Relaxed structures from a DFT study of the P vacancy at the coherent twin boundary on (111) in BP (F-43m); a rotation twin

They can include metastable forms, forms that only their symmetry keeps from distorting, and reference structures, such as a clean host or a free molecule. Many lattices were held, and may come from another functional. Learned potentials proposed many of the starting structures, and made any amorphous part.

A periodic cell with the fault and a point defect at one site (168 B and 167 P atoms, charge +1), relaxed in r2SCAN:
335
Lattice="9.6139 -5.5506 0 0 11.1011 0 0 0 36.678" pbc="T T T"
P 4.807 -2.774 1.938
P 8.011 -2.774 1.937
P 0 0.001 1.939
P 3.205 0.001 1.938
P 6.409 0.001 1.937
P 1.602 2.777 1.938
P 4.807 2.776 1.938
P 8.011 2.776 1.938
P 0 5.552 1.938
P 3.204 5.552 1.936
P 6.409 5.552 1.937
P 1.602 8.327 1.938
B 6.411 -3.7 2.592
B 1.602 -0.924 2.592
B 4.807 -0.924 2.591
B 8.011 -0.924 2.591
B 0 1.851 2.592
B 3.203 1.851 2.592
B 6.409 1.851 2.591
B 1.602 4.627 2.591
B 4.807 4.627 2.591
B 8.011 4.627 2.592
B 0 7.404 2.592
B 3.205 7.402 2.591
P 6.407 -3.698 4.556
P 1.604 -0.925 4.557
P 4.807 -0.924 4.552
P 8.011 -0.924 4.552
P 0 1.852 4.557
P 3.207 1.852 4.556
P 6.409 1.851 4.552
P 1.602 4.627 4.552
P 4.806 4.627 4.552
P 8.01 4.626 4.557
P 0 7.4 4.556
P 3.205 7.402 4.552
B 8.013 -4.625 5.205
B 3.206 -1.85 5.208
B 6.41 -1.848 5.208
B 1.601 0.925 5.206
B 4.808 0.926 5.208
B 8.011 0.926 5.208
B 0 3.703 5.208
B 3.205 3.702 5.208
B 6.408 3.701 5.208
B 1.603 6.477 5.208
B 4.806 6.476 5.208
B 0 9.254 5.205
P 8.006 -4.621 7.192
P 3.207 -1.85 7.167
P 6.408 -1.848 7.167
P 1.608 0.929 7.193
P 4.809 0.927 7.167
P 8.011 0.925 7.167
P 0 3.704 7.167
P 3.206 3.703 7.167
P 6.407 3.7 7.167
P 1.602 6.476 7.167
P 4.805 6.478 7.167
P 0 9.246 7.192
B 0 0.001 7.667
B 4.808 -2.775 7.825
B 8.012 -2.769 7.824
B 3.209 -0.001 7.824
B 6.41 0.001 7.826
B 1.603 2.781 7.824
B 4.806 2.776 7.825
B 8.008 2.774 7.824
B 6.405 5.55 7.824
B 0 5.553 7.825
B 3.205 5.552 7.825
B 1.607 8.325 7.824
P 4.813 -2.777 9.809
P 8.034 -2.78 9.801
P 3.189 -0.015 9.801
P 6.41 0.001 9.806
P 1.581 2.77 9.801
P 4.801 2.773 9.809
P 8.006 2.798 9.801
P 6.426 5.536 9.801
P 0 5.558 9.809
P 3.204 5.552 9.806
P 1.608 8.349 9.801
B 7.885 -4.551 10.523
B 3.212 -1.853 10.479
B 6.411 -1.85 10.475
B 4.806 0.926 10.475
B 8.012 0.927 10.475
B 1.729 0.999 10.524
B 0 3.709 10.479
B 3.204 3.701 10.475
B 6.403 3.698 10.478
B 1.603 6.479 10.476
B 4.808 6.477 10.475
B 0 9.106 10.524
P 8.029 -4.634 12.43
P 3.209 -1.852 12.433
P 6.414 -1.85 12.431
P 1.585 0.916 12.43
P 4.804 0.923 12.431
P 8.01 0.93 12.431
P 0 3.706 12.433
P 3.2 3.701 12.431
P 6.405 3.699 12.433
P 1.604 6.481 12.431
P 4.81 6.473 12.431
P 0 9.272 12.43
B 6.406 -3.698 13.088
B 1.608 -0.928 13.087
B 4.809 -0.926 13.088
B 8.012 -0.922 13.088
B 0 1.858 13.087
B 3.208 1.853 13.087
B 6.407 1.85 13.088
B 1.602 4.629 13.088
B 4.805 4.625 13.088
B 8.006 4.623 13.087
B 0 7.398 13.088
B 3.207 7.401 13.088
P 6.408 1.85 15.05
P 4.806 4.625 15.05
P 6.412 -3.701 15.051
P 1.603 -0.925 15.05
P 4.808 -0.926 15.05
P 8.012 -0.923 15.05
P 3.203 1.849 15.051
P 0 1.851 15.05
P 1.602 4.627 15.05
P 8.011 4.625 15.05
P 0 7.404 15.051
P 3.206 7.4 15.05
B 4.807 -2.775 15.702
B 8.012 -2.774 15.702
B 0 0 15.701
B 3.205 0 15.702
B 6.409 0 15.703
B 1.602 2.776 15.702
B 4.807 2.776 15.702
B 8.011 2.775 15.702
B 6.409 5.55 15.702
B 0 5.551 15.702
B 3.205 5.551 15.703
B 1.603 8.326 15.702
P 4.808 -2.776 17.666
P 8.012 -2.775 17.666
P 0 0 17.665
P 3.205 -0.001 17.666
P 6.409 0 17.666
P 1.602 2.775 17.666
P 4.806 2.775 17.666
P 8.011 2.775 17.666
P 0 5.551 17.666
P 3.205 5.55 17.666
P 6.41 5.55 17.666
P 1.603 8.326 17.666
B 8.012 -4.626 18.317
B 3.205 -1.851 18.318
B 6.41 -1.85 18.318
B 1.602 0.925 18.317
B 4.807 0.925 18.318
B 8.011 0.925 18.318
B 0 3.7 18.317
B 3.204 3.7 18.318
B 6.409 3.7 18.317
B 1.603 6.475 18.318
B 4.807 6.475 18.318
B 0 9.251 18.317
P 8.012 -4.626 20.281
P 3.205 -1.851 20.281
P 6.41 -1.851 20.281
P 1.602 0.924 20.281
P 4.807 0.924 20.281
P 8.012 0.925 20.281
P 0 3.7 20.281
P 3.205 3.7 20.281
P 6.409 3.699 20.281
P 1.603 6.475 20.281
P 4.807 6.475 20.281
P 0 9.25 20.281
B 6.41 -3.701 20.933
B 1.602 -0.926 20.933
B 4.807 -0.926 20.933
B 8.012 -0.926 20.933
B 0 1.849 20.933
B 3.205 1.849 20.933
B 6.409 1.849 20.933
B 1.603 4.625 20.933
B 4.807 4.625 20.933
B 8.012 4.625 20.933
B 0 7.4 20.933
B 3.205 7.4 20.933
P 6.41 -3.701 22.896
P 1.602 -0.926 22.896
P 4.807 -0.926 22.896
P 8.012 -0.926 22.896
P 0 1.85 22.896
P 3.205 1.849 22.896
P 6.409 1.849 22.896
P 1.602 4.625 22.896
P 4.807 4.625 22.896
P 8.012 4.625 22.896
P 0 7.4 22.896
P 3.205 7.4 22.896
B 4.807 -2.776 23.548
B 8.012 -2.776 23.548
B 0 -0.001 23.548
B 3.205 -0.001 23.548
B 6.409 -0.001 23.549
B 1.602 2.774 23.548
B 4.807 2.774 23.548
B 8.012 2.774 23.548
B 0 5.55 23.549
B 3.205 5.55 23.549
B 6.409 5.55 23.548
B 1.602 8.325 23.548
P 4.807 -2.776 25.51
P 8.012 -2.776 25.51
P 0 -0.001 25.51
P 3.205 -0.001 25.51
P 6.409 -0.001 25.51
P 1.602 2.775 25.51
P 4.807 2.774 25.51
P 8.012 2.774 25.51
P 0 5.55 25.51
P 3.205 5.55 25.51
P 6.409 5.55 25.51
P 1.602 8.325 25.51
B 8.011 -4.626 26.164
B 3.205 -1.851 26.164
B 6.409 -1.851 26.164
B 1.602 0.924 26.164
B 4.807 0.924 26.164
B 8.011 0.924 26.164
B 0 3.7 26.164
B 3.205 3.699 26.164
B 6.409 3.699 26.164
B 1.602 6.475 26.164
B 4.807 6.475 26.164
B 0 9.25 26.164
P 8.011 -4.626 28.15
P 3.204 -1.851 28.15
P 6.409 -1.851 28.15
P 1.602 0.924 28.15
P 4.807 0.924 28.15
P 8.011 0.924 28.15
P 0 3.7 28.15
P 3.204 3.7 28.15
P 6.409 3.7 28.15
P 1.602 6.475 28.15
P 4.807 6.475 28.15
P 0 9.25 28.15
B 4.807 -2.776 28.808
B 8.011 -2.776 28.808
B 0 -0.001 28.808
B 3.204 -0.001 28.808
B 6.409 -0.001 28.808
B 1.602 2.775 28.808
B 4.807 2.775 28.808
B 8.011 2.775 28.808
B 0 5.55 28.808
B 3.204 5.55 28.808
B 6.409 5.55 28.808
B 1.602 8.325 28.808
P 4.807 -2.776 30.768
P 8.011 -2.776 30.768
P 0 0 30.768
P 3.204 0 30.768
P 6.409 0 30.768
P 1.602 2.775 30.768
P 4.807 2.775 30.768
P 8.011 2.775 30.768
P 0 5.55 30.768
P 3.204 5.55 30.768
P 6.409 5.55 30.768
P 1.602 8.326 30.768
B 6.409 -3.701 31.421
B 1.602 -0.925 31.421
B 4.807 -0.925 31.421
B 8.011 -0.925 31.421
B 0 1.85 31.421
B 3.204 1.85 31.421
B 6.409 1.85 31.421
B 1.602 4.625 31.421
B 4.807 4.625 31.421
B 8.011 4.625 31.421
B 0 7.401 31.421
B 3.204 7.401 31.421
P 6.409 -3.7 33.383
P 1.602 -0.925 33.383
P 4.807 -0.925 33.383
P 8.011 -0.925 33.383
P 0 1.85 33.383
P 3.204 1.85 33.383
P 6.409 1.85 33.383
P 1.602 4.626 33.383
P 4.806 4.626 33.383
P 8.011 4.626 33.383
P 0 7.401 33.383
P 3.204 7.401 33.383
B 8.011 -4.625 34.037
B 3.205 -1.85 34.038
B 6.409 -1.85 34.037
B 1.602 0.925 34.037
B 4.807 0.925 34.037
B 8.011 0.926 34.037
B 0 3.701 34.037
B 3.204 3.701 34.037
B 6.409 3.701 34.037
B 1.602 6.476 34.037
B 4.807 6.476 34.037
B 0 9.251 34.037
P 8.011 -4.625 35.999
P 3.204 -1.849 36
P 6.409 -1.849 35.999
P 1.602 0.926 36
P 4.807 0.926 35.999
P 8.011 0.926 35.999
P 0 3.701 35.999
P 3.204 3.701 35.999
P 6.409 3.701 35.999
P 1.602 6.477 35.999
P 4.807 6.477 35.999
P 0 9.252 36
B 4.807 -2.775 36.654
B 8.011 -2.774 36.653
B 0 0.001 36.654
B 3.204 0.001 36.654
B 6.409 0.001 36.653
B 1.602 2.776 36.653
B 4.806 2.776 36.653
B 8.011 2.776 36.653
B 0 5.552 36.653
B 3.204 5.552 36.653
B 6.409 5.551 36.653
B 1.602 8.327 36.654

A periodic cell with the fault and a point defect at one site (168 B and 167 P atoms, charge +1), relaxed in r2SCAN:
335
Lattice="9.6139 -5.5506 0 0 11.1011 0 0 0 36.678" pbc="T T T"
P 4.807 -2.776 1.936
P 8.009 -2.774 1.939
P 3.205 -0.001 1.939
P 6.409 0 1.936
P 1.602 2.777 1.939
P 4.809 2.777 1.939
P 8.011 2.775 1.936
P 9.612 5.55 1.939
P -0.001 5.551 1.936
P 3.204 5.551 1.936
P 6.409 5.55 1.936
P 1.602 8.323 1.939
B 1.602 -0.923 2.585
B 4.808 -0.926 2.591
B 8.011 -0.925 2.592
B 0.002 1.849 2.585
B 3.203 1.849 2.585
B 6.409 1.85 2.592
B 9.613 1.85 2.592
B 1.602 4.627 2.592
B 4.806 4.626 2.592
B 8.01 4.625 2.592
B 3.205 7.401 2.592
B 6.408 7.4 2.592
P 6.408 -3.7 4.553
P 9.607 -3.697 4.573
P 4.809 -0.926 4.552
P 8.01 -0.925 4.553
P 3.21 1.854 4.573
P 6.41 1.85 4.553
P 1.602 4.628 4.552
P 4.808 4.626 4.553
P 8.009 4.624 4.552
P -0.001 7.399 4.553
P 3.204 7.399 4.553
P 1.602 10.168 4.573
B 1.602 0.925 5.027
B 3.21 -1.85 5.207
B 6.41 -1.851 5.21
B 4.81 0.921 5.207
B 8.011 0.925 5.21
B 0.002 3.705 5.207
B 3.202 3.705 5.207
B 6.409 3.7 5.21
B 9.608 3.7 5.207
B 1.602 6.477 5.21
B 4.807 6.476 5.21
B 8.008 6.471 5.207
P 8.029 -4.611 7.161
P 9.61 -1.871 7.161
P 6.405 -1.847 7.169
P 4.79 0.939 7.161
P 8.012 0.925 7.167
P 3.209 3.679 7.161
P 6.415 3.703 7.169
P 1.603 6.47 7.169
P 4.807 6.477 7.167
P 0.021 9.258 7.161
P 3.184 9.259 7.161
B 4.806 -2.773 7.833
B 8.007 -2.772 7.836
B 6.408 0 7.833
B 4.812 2.778 7.836
B 8.013 2.777 7.833
B 0.001 5.549 7.833
B 3.204 5.55 7.833
B 6.412 5.551 7.832
B 1.603 8.32 7.836
B 3.33 -0.072 7.879
B 1.603 2.921 7.879
B 9.489 5.478 7.879
P 4.805 -2.774 9.814
P 8.007 -2.773 9.816
P 0.001 0.001 9.801
P 3.204 0.001 9.801
P 6.408 0.002 9.813
P 1.603 2.775 9.801
P 4.812 2.778 9.816
P 8.015 2.776 9.814
P 0 5.548 9.814
P 3.206 5.549 9.813
P 6.411 5.553 9.813
P 1.603 8.321 9.816
B 8.012 -4.62 10.473
B 9.609 -1.853 10.473
B 6.406 -1.847 10.473
B 1.603 0.925 10.469
B 4.807 0.931 10.473
B 8.012 0.925 10.472
B 3.21 3.698 10.473
B 6.414 3.703 10.473
B 1.603 6.471 10.473
B 4.807 6.476 10.472
B 0.006 9.249 10.473
B 3.2 9.249 10.473
P 8.014 -4.625 12.434
P 3.204 -1.848 12.434
P 6.409 -1.849 12.433
P 1.603 0.925 12.437
P 4.806 0.926 12.433
P 8.012 0.925 12.432
P 0.001 3.699 12.434
P 3.205 3.699 12.434
P 6.411 3.702 12.433
P 1.603 6.475 12.433
P 4.808 6.476 12.432
P 0.002 9.253 12.434
B 6.41 -3.699 13.084
B 1.603 -0.926 13.087
B 4.807 -0.924 13.086
B 8.012 -0.925 13.085
B -0.001 1.852 13.087
B 3.207 1.851 13.087
B 6.41 1.851 13.084
B 1.603 4.625 13.086
B 4.808 4.626 13.084
B 8.013 4.626 13.086
B 0.001 7.4 13.084
B 3.205 7.401 13.084
P 6.411 -3.7 15.048
P 4.808 -0.924 15.049
P 8.013 -0.925 15.048
P 3.205 1.851 15.05
P 6.41 1.851 15.048
P 1.603 4.626 15.049
P 4.807 4.626 15.048
P 8.012 4.626 15.049
P 0.001 7.402 15.048
P 3.205 7.402 15.048
P 1.603 -0.924 15.05
P 0.001 1.851 15.05
B 4.808 -2.775 15.7
B 8.012 -2.774 15.701
B 0.001 0.001 15.701
B 3.206 0.001 15.701
B 6.41 0.001 15.7
B 1.603 2.776 15.701
B 4.808 2.776 15.701
B 8.012 2.776 15.7
B 0.001 5.551 15.7
B 3.205 5.551 15.7
B 6.41 5.551 15.7
B 1.603 8.326 15.701
P 4.808 -2.775 17.664
P 8.012 -2.774 17.664
P 0.001 0.001 17.664
P 3.206 0.001 17.664
P 6.41 0.001 17.664
P 1.603 2.776 17.664
P 4.808 2.776 17.664
P 8.012 2.776 17.664
P 0.001 5.552 17.664
P 3.206 5.552 17.664
P 6.41 5.551 17.664
P 1.603 8.327 17.664
B 8.012 -4.625 18.316
B 3.205 -1.85 18.316
B 6.41 -1.849 18.316
B 1.603 0.926 18.316
B 4.808 0.926 18.316
B 8.012 0.926 18.316
B 0.001 3.701 18.316
B 3.206 3.701 18.316
B 6.41 3.701 18.316
B 1.603 6.476 18.316
B 4.808 6.476 18.316
B 0.001 9.252 18.316
P 8.012 -4.625 20.279
P 3.205 -1.85 20.279
P 6.41 -1.849 20.279
P 1.603 0.926 20.279
P 4.808 0.926 20.279
P 8.012 0.926 20.279
P 0.001 3.701 20.279
P 3.206 3.701 20.279
P 6.41 3.701 20.279
P 1.603 6.476 20.279
P 4.808 6.476 20.279
P 0.001 9.252 20.279
B 6.41 -3.7 20.932
B 1.603 -0.924 20.932
B 4.807 -0.924 20.932
B 8.012 -0.924 20.932
B 0.001 1.851 20.932
B 3.205 1.851 20.932
B 6.41 1.851 20.932
B 1.603 4.626 20.932
B 4.808 4.626 20.932
B 8.012 4.626 20.932
B 0.001 7.401 20.932
B 3.205 7.401 20.932
P 6.41 -3.7 22.895
P 1.603 -0.924 22.894
P 4.808 -0.924 22.895
P 8.012 -0.924 22.895
P 0.001 1.851 22.895
P 3.205 1.851 22.895
P 6.41 1.851 22.895
P 1.603 4.626 22.895
P 4.807 4.626 22.895
P 8.012 4.626 22.895
P 0.001 7.402 22.895
P 3.205 7.401 22.895
B 4.807 -2.775 23.547
B 8.012 -2.775 23.547
B 0.001 0.001 23.548
B 3.205 0.001 23.547
B 6.41 0.001 23.548
B 1.603 2.776 23.548
B 4.807 2.776 23.548
B 8.012 2.776 23.547
B 0 5.551 23.547
B 3.205 5.551 23.548
B 6.41 5.551 23.547
B 1.603 8.327 23.547
P 4.807 -2.775 25.509
P 8.012 -2.775 25.509
P 0 0 25.509
P 3.205 0.001 25.509
P 6.41 0 25.509
P 1.603 2.776 25.509
P 4.807 2.776 25.509
P 8.012 2.776 25.509
P 0 5.551 25.509
P 3.205 5.551 25.509
P 6.41 5.551 25.509
P 1.603 8.326 25.509
B 8.012 -4.625 26.163
B 3.205 -1.85 26.163
B 6.41 -1.85 26.163
B 1.603 0.925 26.164
B 4.807 0.925 26.163
B 8.012 0.925 26.163
B 0 3.701 26.163
B 3.205 3.701 26.164
B 6.409 3.701 26.163
B 1.602 6.476 26.163
B 4.807 6.476 26.163
B 0 9.251 26.163
P 8.012 -4.625 28.149
P 3.205 -1.85 28.149
P 6.409 -1.85 28.149
P 1.602 0.925 28.149
P 4.807 0.925 28.149
P 8.011 0.925 28.149
P 0 3.701 28.149
P 3.204 3.701 28.149
P 6.409 3.701 28.149
P 1.602 6.476 28.149
P 4.807 6.476 28.149
P 0 9.251 28.149
B 4.807 -2.775 28.808
B 8.012 -2.775 28.807
B 0 0 28.808
B 3.205 0 28.808
B 6.409 0 28.808
B 1.602 2.775 28.808
B 4.807 2.775 28.808
B 8.011 2.775 28.808
B 0 5.551 28.808
B 3.205 5.551 28.808
B 6.409 5.551 28.808
B 1.602 8.326 28.807
P 4.807 -2.775 30.767
P 8.011 -2.775 30.767
P -0.001 0 30.767
P 3.204 0 30.767
P 6.409 0 30.767
P 1.602 2.775 30.767
P 4.807 2.775 30.767
P 8.011 2.775 30.767
P 0 5.551 30.767
P 3.204 5.551 30.767
P 6.409 5.551 30.767
P 1.602 8.326 30.767
B 6.409 -3.7 31.421
B 1.602 -0.925 31.421
B 4.807 -0.925 31.421
B 8.011 -0.925 31.421
B 0 1.85 31.421
B 3.204 1.85 31.421
B 6.409 1.85 31.421
B 1.602 4.626 31.421
B 4.807 4.625 31.421
B 8.011 4.625 31.421
B 0 7.401 31.421
B 3.204 7.401 31.421
P 6.409 -3.701 33.382
P 1.602 -0.925 33.383
P 4.807 -0.926 33.383
P 8.011 -0.925 33.382
P -0.001 1.85 33.383
P 3.204 1.85 33.383
P 6.409 1.85 33.382
P 1.602 4.626 33.383
P 4.806 4.625 33.382
P 8.011 4.625 33.383
P -0.001 7.401 33.382
P 3.204 7.401 33.382
B 8.011 -4.626 34.037
B 3.204 -1.85 34.037
B 6.409 -1.851 34.037
B 1.602 0.925 34.037
B 4.806 0.925 34.037
B 8.011 0.925 34.036
B 0 3.7 34.037
B 3.204 3.7 34.037
B 6.408 3.7 34.037
B 1.602 6.476 34.037
B 4.806 6.476 34.036
B -0.001 9.251 34.037
P 8.011 -4.626 35.999
P 3.204 -1.851 35.999
P 6.409 -1.851 35.999
P 1.602 0.925 36
P 4.807 0.925 35.999
P 8.011 0.925 35.998
P -0.001 3.7 35.999
P 3.204 3.7 35.999
P 6.409 3.7 35.999
P 1.602 6.476 35.999
P 4.806 6.475 35.998
P -0.001 9.25 35.999
B 4.807 -2.776 36.653
B 8.012 -2.776 36.653
B -0.001 0 36.653
B 3.204 0 36.653
B 6.409 0 36.653
B 1.602 2.775 36.653
B 4.805 2.774 36.653
B 8.011 2.775 36.653
B -0.001 5.551 36.653
B 3.204 5.551 36.653
B 6.408 5.55 36.653
B 1.602 8.327 36.653

A periodic cell with the fault and a point defect at one site (168 B and 167 P atoms, charge +1), relaxed in r2SCAN:
335
Lattice="9.6139 -5.5506 0 0 11.1011 0 0 0 36.678" pbc="T T T"
P 4.809 -2.775 1.938
P 8.013 -2.775 1.938
P 0.002 0 1.938
P 3.206 0 1.938
P 6.411 0 1.938
P 1.604 2.775 1.938
P 4.809 2.775 1.937
P 8.013 2.775 1.938
P 0.002 5.551 1.938
P 3.206 5.551 1.938
P 6.411 5.551 1.938
P 1.604 8.326 1.938
B 6.412 -3.7 2.592
B 1.604 -0.925 2.592
B 4.809 -0.925 2.592
B 8.014 -0.925 2.592
B 0.002 1.851 2.592
B 3.207 1.851 2.592
B 6.411 1.85 2.592
B 1.604 4.626 2.592
B 4.808 4.626 2.592
B 8.013 4.626 2.592
B 0.002 7.402 2.592
B 3.207 7.402 2.592
P 6.412 -3.7 4.554
P 1.604 -0.924 4.554
P 4.809 -0.924 4.554
P 8.014 -0.924 4.554
P 0.002 1.851 4.554
P 3.207 1.851 4.554
P 6.411 1.851 4.554
P 1.605 4.626 4.554
P 4.809 4.626 4.554
P 8.014 4.626 4.554
P 0.002 7.402 4.554
P 3.207 7.402 4.554
B 8.015 -4.625 5.208
B 3.207 -1.848 5.208
B 6.412 -1.849 5.208
B 1.605 0.926 5.206
B 4.808 0.925 5.208
B 8.014 0.926 5.208
B 0.004 3.7 5.208
B 3.206 3.7 5.208
B 6.411 3.701 5.208
B 1.605 6.477 5.208
B 4.809 6.477 5.208
B 0.002 9.253 5.208
P 8.014 -4.624 7.171
P 3.207 -1.85 7.171
P 6.411 -1.849 7.168
P 1.605 0.926 7.168
P 4.81 0.926 7.171
P 8.014 0.926 7.168
P 0.002 3.702 7.171
P 3.208 3.702 7.171
P 6.412 3.702 7.168
P 1.605 6.476 7.168
P 4.809 6.477 7.168
P 0.002 9.251 7.171
B 4.81 -2.774 7.825
B 8.014 -2.774 7.824
B 0.005 0.002 7.823
B 3.205 0.002 7.823
B 6.412 0.001 7.825
B 1.605 2.774 7.823
B 4.81 2.777 7.824
B 8.014 2.776 7.825
B 0.003 5.552 7.825
B 3.207 5.552 7.825
B 6.411 5.552 7.825
B 1.605 8.326 7.824
P 4.81 -2.774 9.809
P 8.012 -2.773 9.809
P 0.002 0.001 9.836
P 3.208 0.001 9.836
P 6.412 0.001 9.809
P 1.605 2.777 9.836
P 4.811 2.778 9.808
P 8.013 2.777 9.809
P 0.003 5.552 9.809
P 3.207 5.553 9.809
P 6.411 5.552 9.809
P 1.605 8.325 9.809
B 1.605 0.927 10.342
B 8.011 -4.619 10.468
B 6.411 -1.848 10.47
B 9.611 -1.849 10.468
B 4.812 0.931 10.468
B 8.014 0.926 10.469
B 3.212 3.702 10.468
B 6.412 3.702 10.47
B 1.605 6.476 10.47
B 4.809 6.477 10.469
B 0.005 9.248 10.468
B 3.204 9.248 10.468
P 6.415 -1.851 12.427
P 3.211 -1.83 12.419
P 4.795 0.913 12.419
P 8.014 0.925 12.424
P 0.02 3.696 12.419
P 3.188 3.696 12.419
P 6.407 3.699 12.427
P 9.611 3.72 12.42
P 1.604 6.481 12.427
P 4.808 6.477 12.424
P 8.027 6.463 12.42
B 6.409 -3.698 13.088
B 9.483 -3.623 13.139
B 4.812 -0.926 13.09
B 8.012 -0.924 13.088
B 3.338 1.927 13.138
B 6.412 1.852 13.088
B 1.604 4.63 13.09
B 4.81 4.627 13.088
B 8.01 4.624 13.09
B 0.003 7.4 13.088
B 3.205 7.401 13.088
B 1.604 10.025 13.138
P 6.412 -3.703 15.046
P 1.603 -0.903 15.044
P 4.811 -0.927 15.048
P 8.016 -0.925 15.046
P 0.02 1.84 15.044
P 3.186 1.84 15.044
P 6.407 1.848 15.046
P 1.603 4.63 15.048
P 4.804 4.625 15.046
P 8.009 4.624 15.048
P -0.001 7.405 15.046
P 3.207 7.405 15.046
B 4.809 -2.775 15.703
B 8.008 -2.773 15.702
B 3.211 -0.003 15.703
B 6.411 -0.001 15.703
B 1.603 2.782 15.703
B 4.81 2.777 15.701
B 8.01 2.775 15.703
B 6.408 5.55 15.703
B 9.609 5.548 15.703
B 0.001 5.553 15.703
B 3.205 5.553 15.703
B 1.603 8.322 15.702
P 4.808 -2.776 17.665
P 8.014 -2.777 17.666
P -0.001 0 17.666
P 3.205 0 17.666
P 6.41 0 17.665
P 1.602 2.776 17.666
P 4.804 2.774 17.666
P 8.01 2.775 17.665
P 0 5.552 17.665
P 3.204 5.552 17.665
P 6.408 5.55 17.665
P 1.602 8.329 17.666
B 3.205 -1.85 18.318
B 6.409 -1.85 18.317
B 1.602 0.925 18.317
B 4.807 0.924 18.318
B 8.011 0.925 18.318
B 0 3.701 18.318
B 3.204 3.701 18.318
B 6.409 3.7 18.317
B 9.612 3.7 18.318
B 1.602 6.475 18.317
B 4.806 6.476 18.318
B 8.011 6.475 18.318
P 3.204 -1.851 20.281
P 6.409 -1.851 20.281
P 1.601 0.924 20.281
P 4.806 0.924 20.281
P 8.01 0.924 20.281
P -0.001 3.7 20.281
P 3.203 3.7 20.281
P 6.407 3.699 20.281
P 9.612 3.7 20.281
P 1.601 6.476 20.281
P 4.806 6.475 20.281
P 8.01 6.475 20.281
B 9.612 -3.701 20.933
B 4.806 -0.926 20.933
B 8.01 -0.926 20.933
B 3.203 1.849 20.933
B 6.408 1.849 20.933
B 9.612 1.85 20.933
B 1.601 4.625 20.933
B 4.805 4.625 20.933
B 8.01 4.624 20.933
B 3.203 7.4 20.933
B 6.408 7.4 20.933
B 1.601 10.175 20.933
P 9.612 -3.702 22.896
P 4.806 -0.927 22.896
P 8.01 -0.926 22.896
P 3.203 1.849 22.896
P 6.407 1.849 22.896
P 9.612 1.849 22.896
P 1.601 4.625 22.896
P 4.805 4.624 22.896
P 8.01 4.624 22.896
P 3.203 7.4 22.896
P 6.408 7.399 22.896
P 1.601 10.175 22.896
B 8.01 -2.777 23.549
B 3.203 -0.002 23.548
B 6.408 -0.002 23.549
B 9.612 -0.001 23.549
B 1.6 2.774 23.548
B 4.805 2.774 23.549
B 8.01 2.774 23.549
B 3.203 5.549 23.549
B 6.407 5.549 23.549
B 9.612 5.549 23.548
B 1.601 8.324 23.549
B 4.805 8.324 23.549
P 8.01 -2.777 25.51
P 3.203 -0.002 25.51
P 6.408 -0.002 25.51
P 9.612 -0.002 25.51
P 1.601 2.774 25.51
P 4.806 2.773 25.51
P 8.01 2.773 25.51
P 3.203 5.549 25.51
P 6.408 5.549 25.51
P 9.612 5.549 25.51
P 1.601 8.324 25.51
P 4.806 8.324 25.51
B 6.408 -1.852 26.164
B 9.612 -1.852 26.164
B 1.601 0.923 26.164
B 4.806 0.923 26.164
B 8.01 0.923 26.164
B 3.203 3.698 26.164
B 6.408 3.698 26.164
B 9.612 3.698 26.164
B 1.601 6.474 26.164
B 4.805 6.474 26.164
B 8.01 6.474 26.164
B 3.203 9.249 26.164
P 4.806 0.923 28.15
P 6.408 -1.852 28.15
P 9.613 -1.852 28.15
P 1.601 0.923 28.15
P 8.01 0.923 28.15
P 3.204 3.698 28.15
P 6.408 3.698 28.15
P 9.613 3.698 28.15
P 1.601 6.474 28.15
P 4.806 6.474 28.15
P 8.01 6.474 28.15
P 3.203 9.249 28.15
B 8.011 -2.777 28.808
B 3.204 -0.002 28.808
B 6.408 -0.002 28.808
B 1.601 2.773 28.808
B 4.806 2.773 28.808
B 8.011 2.773 28.808
B -0.001 5.549 28.808
B 3.204 5.549 28.808
B 6.408 5.549 28.808
B 1.601 8.324 28.808
B 4.806 8.324 28.808
B -0.001 11.099 28.808
P 8.011 -2.777 30.768
P 3.204 -0.002 30.768
P 6.409 -0.002 30.768
P 1.602 2.774 30.768
P 4.806 2.774 30.768
P 8.011 2.774 30.768
P -0.001 5.549 30.768
P 3.204 5.549 30.768
P 6.409 5.549 30.768
P 1.602 8.324 30.768
P 4.806 8.324 30.768
P -0.001 11.1 30.768
B 4.807 -0.926 31.422
B 8.011 -0.926 31.421
B 0 1.849 31.421
B 3.204 1.849 31.421
B 6.409 1.849 31.421
B 1.602 4.624 31.422
B 4.807 4.624 31.421
B 8.011 4.624 31.422
B 0 7.399 31.421
B 3.204 7.399 31.421
B 6.409 7.399 31.421
B 1.602 10.175 31.421
P 6.409 -3.701 33.384
P 1.602 -0.926 33.383
P 4.807 -0.926 33.384
P 8.012 -0.926 33.383
P 0 1.849 33.384
P 3.205 1.849 33.384
P 6.409 1.849 33.384
P 1.602 4.625 33.384
P 4.807 4.625 33.383
P 8.012 4.625 33.384
P 0 7.4 33.384
P 3.205 7.4 33.384
B 8.012 -4.626 34.038
B 3.205 -1.851 34.037
B 6.41 -1.851 34.037
B 1.603 0.924 34.037
B 4.807 0.924 34.037
B 8.012 0.924 34.038
B 0 3.7 34.037
B 3.205 3.7 34.037
B 6.409 3.7 34.037
B 1.603 6.475 34.037
B 4.807 6.475 34.038
B 0 9.25 34.037
P 8.012 -4.626 36
P 3.205 -1.851 36
P 6.41 -1.85 35.999
P 1.603 0.925 36
P 4.808 0.925 36
P 8.012 0.925 36
P 0.001 3.7 36
P 3.206 3.7 36
P 6.41 3.7 35.999
P 1.603 6.475 36
P 4.808 6.475 36
P 0.001 9.251 36
B 4.808 -2.775 36.654
B 8.013 -2.775 36.654
B 0.001 0 36.654
B 3.206 0 36.654
B 6.41 0 36.654
B 1.603 2.775 36.654
B 4.808 2.775 36.653
B 8.013 2.775 36.654
B 0.001 5.551 36.654
B 3.206 5.551 36.654
B 6.41 5.55 36.654
B 1.603 8.326 36.654
